InAlP2 (P-4m2) with C on 12.5% of the In sites (1.4×10²¹ cm⁻³), ordered alloy, periodic array of neutral dopants, at the undoped r2SCAN lattice, site symmetry m, no spin-orbit coupling by r²SCAN (remark: not checked against measurements; another form is close in energy, and other methods may prefer it) => calculated mean energy of the majority-spin C p level in the gap (above the valence band edge) 0.33 eV, calculated bottom of the majority-spin C p level in the gap (above the valence band edge) 0.16 eV, calculated top of the majority-spin C p level in the gap (above the valence band edge) 0.47 eV, filling of the majority-spin C p level in the gap 100 %, share on C of the majority-spin C p level in the gap 29 %